First-principles data

Within HSE06+D3(BJ), interstitial H near the interface of amorphous HfO2 on monolayer WSe2 (0.3 Å into the monolayer WSe2 from interface 1, bonded to 1 O at charge +1, bonded to 1 Hf at charge -1) (remark: one site in one model; a metastable level; its depth differs with its charge; this method missed its lab check) is found to have a thermodynamic charge transition level ε(0/-1) relative to the valence band maximum of monolayer WSe$_2$ of 0.02 eV, a transition level below conduction band of monolayer WSe2 (0/-1) of 1.72 eV, an E$_t$ − E$_v$ (0/-1), a-HfO$_2$ of 2.39 eV and an E$_{CBM}$(a-HfO$_2$) − ε(0/-1) of 3.17 eV.
a Se vacancy near the interface of h-BN on monolayer WSe2 (1.6 Å inside the 1L-WSe$_2$ from interface 2, site with 3 bonds to W) was studied in HISS (remark: one site in one model; one charge is only metastable; includes a wider rearrangement of the stack; not converged with the cell's size; the same calculation in HSE06 missed its lab check), where its thermodynamic charge transition level ε(-1/-2) relative to the valence band maximum of monolayer WSe$_2$ equals 2.11 eV.
an O dangling bond on an O with a single Al neighbor near the interface of amorphous Al$_2$O$_3$ on single-layer WSe$_2$ (a-Al$_2$O$_3$ side of interface 2, d = 1.2 Å) was studied in r2SCAN+rVV10 (remark: one site in one model; one charge is only metastable; the defect moves or rebonds away from this site; not converged with the cell's size; the same calculation in HSE06 missed its lab check), where its thermodynamic charge transition level ε(+1/-1) relative to the valence band maximum of monolayer WSe$_2$ equals -1.36 eV.